{"compound": "amorphous SiO2 with a methylated surface, used as a model of SiOCH, having 2.8 Si-CH3 and 1.4 OH per square nanometer", "system": "methylsilane adsorbed, lateral cell area: 1.45 nm²", "method": "r2SCAN+rVV10", "remark": "not checked against measurements; one patch of a glass that a learned potential made; the slab may have a lower form", "adsorption energy of the intact molecule, negative when bound [eV]": -0.40}